DFT results

* potassium yttrium tetrafluoride in No. 144: r2SCAN meta-GGA effective hole mass along the crystallographic c axis 34 m_e
* CsHgNpS$_{3}$ in No. 63: r2SCAN+rVV10 effective hole mass along the crystallographic c axis 0.77 m_e, a-axis hole effective mass 0.85 m_e, hole effective mass along the b axis 40 m_e
* MgNpCl$_{6}$ in No. 148: r2SCAN+rVV10 m$_{h}$* (ab plane) 18 m_e, effective hole mass along the crystallographic c axis 7.9 m_e
* Ce$_{2}$N$_{2}$Se in No. 164: r2SCAN meta-GGA m$_{h}$* (ab plane) 0.99 m_e, effective hole mass along the crystallographic c axis 28 m_e
* lithium tetrabromoaluminate in No. 112: r2SCAN+rVV10 m$_{h}$* (ab plane) 4.0 m_e, effective hole mass along the crystallographic c axis 1.7 m_e
* ZnInCrSe$_{4}$ in No. 74: r2SCAN meta-GGA hole effective mass along the b axis 0.39 m_e, a-axis hole effective mass 4.8 m_e, effective hole mass along the crystallographic c axis 6.1 m_e
* K$_{2}$PuW$_{3}$O$_{12}$ in No. 166: r2SCAN meta-GGA m$_{h}$* (ab plane) 7.4 m_e, effective hole mass along the crystallographic c axis 1.7 m_e
* magnesium aluminate in No. 8: r2SCAN meta-GGA a-axis hole effective mass 3.4 m_e, hole effective mass along the b axis 4.5 m_e
* CuInZrSe$_{2}$S in No. 63: r2SCAN meta-GGA hole effective mass along the b axis 0.18 m_e, effective hole mass along the crystallographic c axis 0.32 m_e, a-axis hole effective mass 0.63 m_e
* Rb$_{3}$TcO$_{3}$ in No. 63: r2SCAN meta-GGA effective hole mass along the crystallographic c axis 9.6 m_e
* Rb$_{3}$Fe$_{2}$S$_{4}$ in No. 62: r2SCAN+rVV10 hole effective mass along the b axis 29 m_e
* FeZr(PO$_{4}$)$_{3}$ in No. 33: r2SCAN+U a-axis hole effective mass 18 m_e